Computed values

Br5 K2 Ni1 in P4/mmm, Cl(Br) (5-fold site), 1 in 20
functional: PBEsol+DMFT
remark: doubtful: the result may owe much to the strain of another method's geometry
largest persistent d-electron local moment in the paramagnet: 1.353 μ_B
largest instantaneous d-electron local moment: 1.636 μ_B

N1 Sc2 Sn2 Ti2 in I4/mmm, (001)-oriented surface, 7.4 Å film
functional: PBEsol+DMFT
largest persistent d-electron local moment in the paramagnet: 0.302 μ_B
largest instantaneous d-electron local moment: 1.611 μ_B
quasiparticle mass enhancement: 1.232

S8 Ta1 V4 in C2/m
functional: PBEsol+DMFT
largest persistent d-electron local moment in the paramagnet: 1.567 μ_B
largest instantaneous d-electron local moment: 2.251 μ_B
quasiparticle mass enhancement: 3.464

chalcopyrite AgAlSe2, substitutional vanadium impurity at the silver site, 25% V
functional: PBEsol+DMFT
largest persistent d-electron local moment in the paramagnet: 3.813 μ_B
largest instantaneous d-electron local moment: 3.870 μ_B

C1 Ga2 Mo2 in P63/mmc
functional: PBEsol+DMFT
largest persistent d-electron local moment in the paramagnet: 0.076 μ_B
largest instantaneous d-electron local moment: 1.738 μ_B

kesterite-type Cu2ZnSnS4, Ni(Sn), 1 in 5
functional: PBEsol+DMFT
largest persistent d-electron local moment in the paramagnet: 0.383 μ_B
largest instantaneous d-electron local moment: 1.016 μ_B

Cr1 Ru3 Ta2 in R-3m
functional: PBEsol+DMFT
largest persistent d-electron local moment in the paramagnet: 0.284 μ_B
largest instantaneous d-electron local moment: 2.012 μ_B
quasiparticle mass enhancement: 1.145

Al2 Fe3 Si3 in P-1
functional: PBEsol+DMFT
largest persistent d-electron local moment in the paramagnet: 0.057 μ_B
largest instantaneous d-electron local moment: 1.590 μ_B

Sb1 Ta1 Ti1 in I4/mmm
functional: PBEsol+DMFT
largest persistent d-electron local moment in the paramagnet: 0.238 μ_B
largest instantaneous d-electron local moment: 1.691 μ_B
quasiparticle mass enhancement: 1.228

Al5 Co1 Cu3 Ni1 in P4mm, neutral Al(Co), 40-atom cell
functional: PBEsol+DMFT
largest persistent d-electron local moment in the paramagnet: 0.217 μ_B
largest instantaneous d-electron local moment: 1.317 μ_B

CrPdAu2 in P4/mmm
functional: PBEsol+DMFT
largest persistent d-electron local moment in the paramagnet: 4.433 μ_B
largest instantaneous d-electron local moment: 4.503 μ_B

Cr1 Mo7 N8 in P3m1
functional: PBEsol+DMFT
largest persistent d-electron local moment in the paramagnet: 0.438 μ_B
largest instantaneous d-electron local moment: 1.910 μ_B

HfVS4 in P-3m1
functional: PBEsol+DMFT
largest persistent d-electron local moment in the paramagnet: 0.850 μ_B
largest instantaneous d-electron local moment: 1.900 μ_B

Fe2CoPtNi2 in P4mm, (110) surface, 3.6 Å film
functional: PBEsol+DMFT
largest persistent d-electron local moment in the paramagnet: 2.739 μ_B
largest instantaneous d-electron local moment: 2.888 μ_B

Co1 H3 Lu1 in Cmcm, (100)-oriented surface, 5.3 Å film
functional: PBEsol+DMFT
largest persistent d-electron local moment in the paramagnet: 0.983 μ_B
largest instantaneous d-electron local moment: 1.563 μ_B

Cu1 F5 Rb2 in P4/mmm, neutral Cu(i), 32-atom cell
functional: PBEsol+DMFT
largest persistent d-electron local moment in the paramagnet: 1.844 μ_B
largest instantaneous d-electron local moment: 1.881 μ_B

Pt1 Rh4 in I4/m
functional: PBEsol+DMFT
largest persistent d-electron local moment in the paramagnet: 0.157 μ_B
largest instantaneous d-electron local moment: 1.318 μ_B

Co2 Ga1 Sc3 in P4/mmm, neutral V(Sc) (13-fold site), 24-atom cell
functional: PBEsol+DMFT
largest persistent d-electron local moment in the paramagnet: 0.260 μ_B
largest instantaneous d-electron local moment: 1.441 μ_B

Co3 Ni1 in Pm-3m
functional: PBEsol+DMFT
largest persistent d-electron local moment in the paramagnet: 0.871 μ_B
largest instantaneous d-electron local moment: 1.633 μ_B
quasiparticle mass enhancement: 2.423

Co1 Cu2 Ni3 in P4mm, (110)-oriented surface, 3.5 Å film
functional: PBEsol+DMFT
largest persistent d-electron local moment in the paramagnet: 1.649 μ_B
largest instantaneous d-electron local moment: 1.872 μ_B

Mn1 O6 Pb1 Te1 in P312, F(O), 2.78% F
functional: PBEsol+DMFT
remark: not the ground state
largest persistent d-electron local moment in the paramagnet: 3.906 μ_B
largest instantaneous d-electron local moment: 3.994 μ_B

NbNi2 in Fd-3m, Al substituting for Ni, 1 in 16
functional: PBEsol+DMFT
largest persistent d-electron local moment in the paramagnet: 0.314 μ_B
largest instantaneous d-electron local moment: 1.782 μ_B

Ge2 Ir1 Mo2 Ni1 in P-4m2, (001)-oriented surface, 12.6 Å film
functional: PBEsol+DMFT
largest persistent d-electron local moment in the paramagnet: 0.821 μ_B
largest instantaneous d-electron local moment: 1.940 μ_B
quasiparticle mass enhancement: 1.699

D03 Fe3Ga in Fm-3m, Ti substituting for Ga, 1 in 8
functional: PBEsol+DMFT
largest persistent d-electron local moment in the paramagnet: 2.426 μ_B
largest instantaneous d-electron local moment: 2.679 μ_B

Co2AgCu2 in P3m1, Zn substituting for Co (site 4 of 4), 25% Zn
functional: PBEsol+DMFT
largest persistent d-electron local moment in the paramagnet: 0.875 μ_B
largest instantaneous d-electron local moment: 1.661 μ_B

Ag2 Mo3 O16 Te3 in C2, neutral Te(i), 24-atom cell
functional: PBEsol+DMFT
largest persistent d-electron local moment in the paramagnet: 1.746 μ_B
largest instantaneous d-electron local moment: 2.151 μ_B

Mg1 Nb2 S4 in Pnnm
functional: PBEsol+DMFT
largest persistent d-electron local moment in the paramagnet: 0.047 μ_B
largest instantaneous d-electron local moment: 1.656 μ_B

Hf2VSnS8 in P2/m
functional: PBEsol+DMFT
largest persistent d-electron local moment in the paramagnet: 1.068 μ_B
largest instantaneous d-electron local moment: 1.863 μ_B
quasiparticle mass enhancement: 2.482

Cr1 Rh7 in Fm-3m, Mo(Cr), 1 in 4
functional: PBEsol+DMFT
largest persistent d-electron local moment in the paramagnet: 2.784 μ_B
largest instantaneous d-electron local moment: 3.268 μ_B

Al1 Fe1 Ga4 in I4/mcm, In(Al), 1 in 4
functional: PBEsol+DMFT
largest persistent d-electron local moment in the paramagnet: 0.597 μ_B
largest instantaneous d-electron local moment: 1.772 μ_B

SrCuMnTe3 in P21/m, (001) surface, 9.0 Å film
functional: PBEsol+DMFT
largest persistent d-electron local moment in the paramagnet: 4.150 μ_B
largest instantaneous d-electron local moment: 4.231 μ_B

Co1 Ir4 Si3 Y2 in P-4m2, Ag(Ir) (site 1 of 3), 1 in 16
functional: PBEsol+DMFT
largest persistent d-electron local moment in the paramagnet: 0.767 μ_B
largest instantaneous d-electron local moment: 1.624 μ_B